Computed values

| crystal | space group | method | remark | result |
|---|---|---|---|---|
| MoCu2O4 | No. 70 | r²SCAN | no self-trapped carrier was found | E_ST (hole) 0.00 eV |
| SnMg2GeN4 | No. 7 | r²SCAN | no self-trapped carrier was found | E_ST (hole) 0.00 eV |
| tricadmium silicate (Cd3SiO5) | No. 129 | r2SCAN+rVV10 | - | E_ST (hole) 0.35 eV; depth of the hole polaron level 1.18 eV |
| GeSi2O6 | No. 5 | r²SCAN | - | E_ST (hole) 0.765 eV; depth of the hole polaron level 2.13 eV |
| CuLuSrS3 | No. 63 | r²SCAN | no self-trapped carrier was found | E_ST (hole) 0.00 eV |
| cubic perovskite barium zirconate | - | r²SCAN | - | E_ST (hole) 0.35 eV; depth of the hole polaron level 1.34 eV |
| SmNaTe2 | No. 166 | r2SCAN+rVV10 | no self-trapped carrier was found | E_ST (hole) 0.00 eV |
| PaTlO3 | No. 221 | r²SCAN | no self-trapped carrier was found | E_ST (hole) 0.00 eV |
| SnGa4Sb2Te | No. 82 | r²SCAN | no self-trapped carrier was found | E_ST (hole) 0.00 eV |
| carbon dioxide (CO2) | No. 167 | r2SCAN+rVV10 | - | E_ST (hole) 0.119 eV; depth of the hole polaron level 0.63 eV |
| ZnMgO2 | No. 33 | r²SCAN | - | E_ST (hole) 0.22 eV; depth of the hole polaron level 0.79 eV |
| SbTe2F6 | No. 2 | r2SCAN+rVV10 | - | E_ST (hole) 0.428 eV; depth of the hole polaron level 1.15 eV |